DFT results

According to r²SCAN+rVV10, a bilayer of α-In2Se3 (fourfold side up) on α-In2Se3 (fourfold side down) with its upper layer shifted 1/6 of the cell's long diagonal from AbBcA AcBbA stacking (at -1% biaxial strain, sites lettered from the bottom, anions in capitals, AbBcA BaCcB is at 1/3) (remark: not checked against measurements; a layer's own planes slip at some shifts, so it may keep its form only by symmetry) has a total energy relative to the AbBcA BaCcB stacking of 53.75 meV per unit cell, an interlayer separation measured between the facing planes of atoms of 3.402 Å and an electrostatic potential of the top vacuum region relative to the bottom one of 7.4 mV.